At the scalar-relativistic PBE0 level, the As–Pt pair (neutral atoms, isolated) (lowest electronic state found, relative to the separated-atom limit) (remark: not checked against measurements) shows an interaction energy (0.8 Å apart) of 531.8 eV, an interaction energy (0.9 Å apart) of 327.2 eV and an interaction energy (1 Å apart) of 203.9 eV. According to scalar-relativistic ωB97M-V, the Mo–Au pair (neutral atoms, isolated) (lowest electronic state found, relative to the separated-atom limit) (remark: not checked against measurements) has an interaction energy (1.4 Å apart) of 42.23 eV, an interaction energy (1.5 Å apart) of 27.45 eV, an interaction energy (1.6 Å apart) of 17.67 eV, an interaction energy (1.8 Å apart) of 6.446 eV, an interaction energy (2 Å apart) of 1.358 eV and an interaction energy (2.2 Å apart) of -0.886 eV. According to scalar-relativistic r2SCAN, the Cu–Ge pair (neutral atoms, isolated) (lowest electronic state found, relative to the separated-atom limit) (remark: not checked against measurements) has an interaction energy (1.2 Å apart) of 34.44 eV, an interaction energy (1.3 Å apart) of 20.61 eV, an interaction energy (1.4 Å apart) of 12.06 eV, an interaction energy (1.5 Å apart) of 6.587 eV, an interaction energy (1.6 Å apart) of 2.978 eV and an interaction energy (1.8 Å apart) of -0.763 eV. According to scalar-relativistic Hartree-Fock, the Nb–Ba pair (neutral atoms, isolated) (lowest electronic state found, relative to the separated-atom limit) (remark: not checked against measurements) has an interaction energy (0.8 Å apart) of 658.7 eV, an interaction energy (0.9 Å apart) of 426.2 eV, an interaction energy (1 Å apart) of 284.3 eV, an interaction energy (1.1 Å apart) of 192.3 eV, an interaction energy (1.2 Å apart) of 131.0 eV and an interaction energy (1.3 Å apart) of 89.44 eV. At the scalar-relativistic CCSD(T) level, the Ar–I pair (neutral atoms, isolated) (lowest electronic state found, relative to the separated-atom limit) (remark: not checked against measurements) shows an interaction energy (0.4 Å apart) of 3104.7 eV, an interaction energy (0.45 Å apart) of 2264.9 eV, an interaction energy (0.5 Å apart) of 1705.0 eV, an interaction energy (0.6 Å apart) of 1005.5 eV, an interaction energy (0.7 Å apart) of 606.1 eV and an interaction energy (0.8 Å apart) of 388.3 eV. At the scalar-relativistic Hartree-Fock level, an isolated pair of neutral Ne and Ba atoms (lowest electronic state found, relative to the separate atoms) (remark: not checked against measurements) shows an interaction energy (2 Å apart) of 2.770 eV, an interaction energy (2.2 Å apart) of 1.413 eV, an interaction energy (2.4 Å apart) of 0.778 eV, an interaction energy (2.6 Å apart) of 0.483 eV, an interaction energy (2.8 Å apart) of 0.337 eV and an interaction energy (3 Å apart) of 0.254 eV. According to scalar-relativistic r2SCAN, an isolated pair of neutral Na and Tl atoms (lowest electronic state found, relative to the separate atoms) (remark: not checked against measurements; lacks spin-orbit coupling, which matters here) has an interaction energy (2.6 Å apart) of -0.297 eV and an interaction energy (2.8 Å apart) of -0.487 eV. At the scalar-relativistic r2SCAN level, the Sc–Te pair (neutral atoms, isolated) (lowest electronic state found, relative to the separated-atom limit) (remark: not checked against measurements) shows an interaction energy (2 Å apart) of -0.504 eV and an interaction energy (2.2 Å apart) of -2.953 eV. According to scalar-relativistic CCSD(T), the Te–Os pair (neutral atoms, isolated) (lowest electronic state found, relative to the separated-atom limit) (remark: not checked against measurements) has an interaction energy (1 Å apart) of 313.7 eV and an interaction energy (1.1 Å apart) of 202.0 eV. At the scalar-relativistic LDA level, the He–Ni pair (neutral atoms, isolated) (lowest electronic state found, relative to the separated-atom limit) (remark: not checked against measurements) shows an interaction energy (0.25 Å apart) of 761.3 eV, an interaction energy (0.3 Å apart) of 489.4 eV, an interaction energy (0.35 Å apart) of 326.1 eV, an interaction energy (0.4 Å apart) of 224.6 eV, an interaction energy (0.45 Å apart) of 159.3 eV and an interaction energy (0.5 Å apart) of 115.8 eV. According to scalar-relativistic r2SCAN, an isolated pair of neutral He and Xe atoms (lowest electronic state found, relative to the separate atoms) (remark: this method missed its lab check on noble gases' repulsion below 80 eV) has an interaction energy (1.4 Å apart) of 10.14 eV, an interaction energy (1.5 Å apart) of 7.618 eV, an interaction energy (1.6 Å apart) of 5.698 eV, an interaction energy (1.8 Å apart) of 3.132 eV, an interaction energy (2 Å apart) of 1.681 eV and an interaction energy (2.2 Å apart) of 0.883 eV. At the scalar-relativistic PBE0 level, the B–Te pair (neutral atoms, isolated) (lowest electronic state found, relative to the separated-atom limit) (remark: not checked against measurements) shows an interaction energy (0.15 Å apart) of 8595.6 eV, an interaction energy (0.2 Å apart) of 5048.3 eV, an interaction energy (0.25 Å apart) of 3163.9 eV, an interaction energy (0.3 Å apart) of 2083.4 eV, an interaction energy (0.35 Å apart) of 1441.7 eV and an interaction energy (0.4 Å apart) of 1041.0 eV. According to scalar-relativistic r2SCAN, the He–Li pair (neutral atoms, isolated) (lowest electronic state found, relative to the separated-atom limit) (remark: not checked against measurements) has an interaction energy (0.05 Å apart) of 1367.5 eV, an interaction energy (0.07 Å apart) of 891.7 eV, an interaction energy (0.1 Å apart) of 548.9 eV, an interaction energy (0.125 Å apart) of 398.2 eV, an interaction energy (0.15 Å apart) of 303.6 eV and an interaction energy (0.2 Å apart) of 195.6 eV. According to scalar-relativistic CCSD(T), the P–Cs pair (neutral atoms, isolated) (lowest electronic state found, relative to the separated-atom limit) (remark: not checked against measurements) has an interaction energy (1.6 Å apart) of 16.09 eV, an interaction energy (1.8 Å apart) of 6.985 eV, an interaction energy (2 Å apart) of 2.956 eV, an interaction energy (2.2 Å apart) of 1.180 eV, an interaction energy (2.4 Å apart) of 0.403 eV and an interaction energy (2.6 Å apart) of -0.368 eV. According to scalar-relativistic MP2, the Sc–Cr pair (neutral atoms, isolated) (lowest electronic state found, relative to the separated-atom limit) (remark: not checked against measurements; far from CCSD(T), as second order isn't enough) has an interaction energy (1.1 Å apart) of 34.08 eV, an interaction energy (1.2 Å apart) of 18.45 eV, an interaction energy (1.3 Å apart) of 9.929 eV and an interaction energy (1.4 Å apart) of 4.043 eV. According to scalar-relativistic Hartree-Fock, the Sc–Re pair (neutral atoms, isolated) (lowest electronic state found, relative to the separated-atom limit) (remark: not checked against measurements; lacks spin-orbit coupling, which matters here) has an interaction energy (1.6 Å apart) of 10.32 eV, an interaction energy (1.8 Å apart) of 5.272 eV and an interaction energy (2 Å apart) of 3.079 eV. According to scalar-relativistic Hartree-Fock, the Zr–Sb pair (neutral atoms, isolated) (lowest electronic state found, relative to the separated-atom limit) (remark: not checked against measurements) has an interaction energy (1.4 Å apart) of 54.95 eV, an interaction energy (1.5 Å apart) of 38.19 eV, an interaction energy (1.6 Å apart) of 26.57 eV, an interaction energy (1.8 Å apart) of 12.25 eV, an interaction energy (2 Å apart) of 5.299 eV and an interaction energy (2.2 Å apart) of 2.028 eV. According to scalar-relativistic CCSD(T), the N–Sc pair (neutral atoms, isolated) (lowest electronic state found, relative to the separated-atom limit) (remark: not checked against measurements; less sure, as one determinant describes the pair poorly) has an interaction energy (0.9 Å apart) of 36.29 eV. According to scalar-relativistic LDA, the Nb–Lu pair (neutral atoms, isolated) (lowest electronic state found, relative to the separated-atom limit) (remark: not checked against measurements) has an interaction energy (0.8 Å apart) of 573.4 eV, an interaction energy (0.9 Å apart) of 342.7 eV, an interaction energy (1 Å apart) of 206.3 eV, an interaction energy (1.1 Å apart) of 125.7 eV, an interaction energy (1.2 Å apart) of 77.42 eV and an interaction energy (1.3 Å apart) of 47.66 eV. According to scalar-relativistic ωB97M-V, an isolated pair of neutral P and Bi atoms (lowest electronic state found, relative to the separate atoms) (remark: not checked against measurements; lacks spin-orbit coupling, which matters here) has an interaction energy (1.6 Å apart) of 10.24 eV, an interaction energy (1.8 Å apart) of 1.537 eV, an interaction energy (2 Å apart) of -2.040 eV and an interaction energy (2.2 Å apart) of -3.018 eV. At the scalar-relativistic ωB97M-V level, the Mg–Cr pair (neutral atoms, isolated) (lowest electronic state found, relative to the separated-atom limit) (remark: not checked against measurements) shows an interaction energy (1 Å apart) of 64.51 eV, an interaction energy (1.1 Å apart) of 42.09 eV, an interaction energy (1.2 Å apart) of 27.90 eV, an interaction energy (1.3 Å apart) of 19.23 eV, an interaction energy (1.4 Å apart) of 13.62 eV and an interaction energy (1.5 Å apart) of 9.692 eV. At the scalar-relativistic ωB97M-V level, the F–Rh pair (neutral atoms, isolated) (lowest electronic state found, relative to the separated-atom limit) (remark: not checked against measurements) shows an interaction energy (1.1 Å apart) of 28.85 eV, an interaction energy (1.2 Å apart) of 15.66 eV, an interaction energy (1.3 Å apart) of 7.470 eV, an interaction energy (1.4 Å apart) of 2.288 eV, an interaction energy (1.5 Å apart) of -0.842 eV and an interaction energy (1.6 Å apart) of -2.648 eV. At the scalar-relativistic ωB97M-V level, the Mg–As pair (neutral atoms, isolated) (lowest electronic state found, relative to the separated-atom limit) (remark: not checked against measurements) shows an interaction energy (1.1 Å apart) of 44.31 eV, an interaction energy (1.2 Å apart) of 30.72 eV, an interaction energy (1.3 Å apart) of 21.69 eV, an interaction energy (1.4 Å apart) of 15.44 eV, an interaction energy (1.5 Å apart) of 11.00 eV and an interaction energy (1.6 Å apart) of 7.489 eV. At the scalar-relativistic LDA level, the In–Sb pair (neutral atoms, isolated) (lowest electronic state found, relative to the separated-atom limit) (remark: not checked against measurements) shows an interaction energy (2.4 Å apart) of -1.886 eV and an interaction energy (2.6 Å apart) of -2.229 eV. According to scalar-relativistic Hartree-Fock, the Li–As pair (neutral atoms, isolated) (lowest electronic state found, relative to the separated-atom limit) (remark: not checked against measurements) has an interaction energy (0.1 Å apart) of 6990.2 eV, an interaction energy (0.125 Å apart) of 4864.2 eV, an interaction energy (0.15 Å apart) of 3530.7 eV, an interaction energy (0.2 Å apart) of 2010.6 eV, an interaction energy (0.25 Å apart) of 1240.8 eV and an interaction energy (0.3 Å apart) of 820.9 eV. At the scalar-relativistic MP2 level, the Be–C pair (neutral atoms, isolated) (lowest electronic state found, relative to the separated-atom limit) (remark: not checked against measurements) shows an interaction energy (0.05 Å apart) of 5144.3 eV, an interaction energy (0.07 Å apart) of 3318.3 eV, an interaction energy (0.1 Å apart) of 2024.8 eV, an interaction energy (0.125 Å apart) of 1456.9 eV, an interaction energy (0.15 Å apart) of 1094.2 eV and an interaction energy (0.2 Å apart) of 663.5 eV. At the scalar-relativistic LDA level, the P–Sn pair (neutral atoms, isolated) (lowest electronic state found, relative to the separated-atom limit) (remark: not checked against measurements) shows an interaction energy (0.25 Å apart) of 7982.1 eV, an interaction energy (0.3 Å apart) of 5320.4 eV, an interaction energy (0.35 Å apart) of 3680.5 eV, an interaction energy (0.4 Å apart) of 2584.5 eV, an interaction energy (0.45 Å apart) of 1863.1 eV and an interaction energy (0.5 Å apart) of 1378.5 eV. According to scalar-relativistic MP2, the V–Br pair (neutral atoms, isolated) (lowest electronic state found, relative to the separated-atom limit) (remark: not checked against measurements) has an interaction energy (1.5 Å apart) of 10.89 eV and an interaction energy (1.8 Å apart) of 0.023 eV. At the scalar-relativistic Hartree-Fock level, an isolated pair of neutral Kr and Tc atoms (lowest electronic state found, relative to the separate atoms) (remark: not checked against measurements) shows an interaction energy (1.3 Å apart) of 59.19 eV, an interaction energy (1.4 Å apart) of 40.70 eV, an interaction energy (1.5 Å apart) of 28.45 eV, an interaction energy (1.6 Å apart) of 20.20 eV, an interaction energy (1.8 Å apart) of 10.37 eV and an interaction energy (2 Å apart) of 5.468 eV. At the scalar-relativistic MP2 level, the H–Fe pair (neutral atoms, isolated) (lowest electronic state found, relative to the separated-atom limit) (remark: not checked against measurements) shows an interaction energy (0.6 Å apart) of 32.96 eV, an interaction energy (0.7 Å apart) of 18.41 eV, an interaction energy (0.8 Å apart) of 10.24 eV, an interaction energy (0.9 Å apart) of 5.301 eV and an interaction energy (1 Å apart) of 2.563 eV. According to scalar-relativistic LDA, the Cs–Tl pair (neutral atoms, isolated) (lowest electronic state found, relative to the separated-atom limit) (remark: not checked against measurements; lacks spin-orbit coupling, which matters here) has an interaction energy (1.2 Å apart) of 159.9 eV, an interaction energy (1.3 Å apart) of 107.4 eV, an interaction energy (1.4 Å apart) of 73.34 eV, an interaction energy (1.5 Å apart) of 50.68 eV, an interaction energy (1.6 Å apart) of 35.32 eV and an interaction energy (1.8 Å apart) of 17.37 eV. At the scalar-relativistic MP2 level, the Li–K pair (neutral atoms, isolated) (lowest electronic state found, relative to the separated-atom limit) (remark: not checked against measurements) shows an interaction energy (1.2 Å apart) of 12.61 eV, an interaction energy (1.3 Å apart) of 8.817 eV, an interaction energy (1.4 Å apart) of 6.287 eV, an interaction energy (1.5 Å apart) of 4.590 eV, an interaction energy (1.6 Å apart) of 3.432 eV and an interaction energy (1.8 Å apart) of 2.024 eV.